monoclinic ordered InTe0.25Se0.5S0.25 (space group Pm) by r2SCAN+D3(BJ) -> bulk modulus 24 GPa
rhombohedral Ta7V6 (space group R-3m), (10-11) slab, 4.3 Å thick layer by HSE12 -> calculated band gap 0.0 eV
CsCl-type MnRh by GGA-PBEsol -> density of states within about 0.4 eV of the Fermi level 0.772 states/eV per atom, spin polarisation near the Fermi level 71.36 %, largest spin moment on one atom 3.428 μB; vs experimental value: MnRh (tetragonal CuAu (L1_0) type, P4/mmm): ordered moment = 2.3 μB (for Mn, 77 K, neutron diffraction)
CaPtPdGa5 (space group Imm2), (010) surface, 11.0 Å film by GGA-PBEsol -> work function 4.1 eV